Within r2SCAN, N on the O site complexed with an Al vacancy defect in theta-Al2O3 (charge +4, at a 3-fold site of O, Cs symmetry) (remark: the structure may be metastable in r2SCAN) is found to have an average distance between the defect N and its 3 neighbouring O atoms in a supercell of 100 lattice sites sampled at a single k-point of 1.251 angstrom and a total spin magnetic moment of 0 μB.